When AlPtRuMn [F-43m] is calculated with r²SCAN, the K$_{0}$ is 206 GPa. When Al$_{2}$PdCr [P4/mmm] is calculated with r²SCAN, the small-sphere absorption in water over the 400–700 nm range is 13 μm²/μm³ and the small-sphere absorption in water over the 700–1350 nm range is 6.6 μm²/μm³. When PtNiHfMg [F-43m] is calculated with r²SCAN, the DOS at the Fermi level is 0.46 per eV per atom. When Sc2CoNi [P4/mmm] is calculated with r²SCAN, the volume is 15.7 A^3/atom.